formula; system; functional; shortest H-Ir distance from the solute [Å]; Bader charge of solute H [e]; Voronoi volume V_V of solute H [Å³]
H at the Σ3 (112)[1-10] symmetric tilt grain boundary in fcc Ir; most stable site, one solute atom per 0.72 nm²; r²SCAN; 1.76; -0.08; 10.2